Simulation summary

VSbO<sub>4</sub> (vanadium antimonate) (Pnna) by r²SCAN => nearest neighbours (V–O) 1.66 Å, nearest neighbours (Sb–O) 2.02 Å